Computed values

Mg_i in ordered Sc0.25Al0.75N in Cm was studied in DFT-r2SCAN (remark: with the framework broken), where its binding energy of one added Mg atom equals -5.19 eV.
Within DFT-r2SCAN, V_O (q = 0) in Al7MgLa8O24 in Pm-3m is found to have a change of the net moment by a vacancy of 0.00 μB.